Simulation summary

Crystal, Symmetry, Functional, Magnetization M [Bohr magnetons per atom]
RuVNb2, "P4/mmm, No. 123", DFT-PBE, 0.0
ZnIBr, P2221, r²SCAN+rVV10, 0.0
SrCsPSe2S2, "Pnma, No. 62", r²SCAN+rVV10, 0.0
Zr5Si3C, "P63/mcm, No. 193", DFT-r2SCAN, 0.0
SnAl5Li2, "P4/mmm, No. 123", DFT-r2SCAN, 0.0
Na2TiWO6, R3, DFT-HSE06, 0.0
ScCuPbS3, "Cmcm, No. 63", r²SCAN+rVV10, 0.0
NaVN2, P4/nmm, DFT-r2SCAN, 0.0
RhSn, P-62m, DFT-r2SCAN, 0.0
Ru2MgY3, "P4/mmm, No. 123", r²SCAN+rVV10, 0.0
NO2BrF6, "Cm, No. 8", PBE+D3, 0.0
Cd2MgP2, "P-3m1, No. 164", DFT-r2SCAN, 0.0
Be3CuBS5, "C2221, No. 20", DFT-r2SCAN, 0.0
GaTlSe2, "I4/mcm, No. 140", r²SCAN+rVV10, 0.0
Rb2Zn3Te2Se2, C2, DFT-HSE06, 0.0
InLi3K2O4, "P21/c, No. 14", DFT-r2SCAN, 0.0